Calculated properties

1. Cu3S2 (R-3m): PBEsol computed bandgap 0.00 eV
2. Y2AsO8P (I-4m2): r2SCAN theoretical density 4.54 g/cm3, energy above the convex hull of competing phases 6 meV atom⁻¹, E_coh 6.06 eV per atom
3. Mo2Ta5C5 (I4/mmm): r2SCAN cell volume per atom 12.0 A^3/atom
4. IrSiTe3 (R-3): HSE06+D3 cell volume per atom 24.2 A^3/atom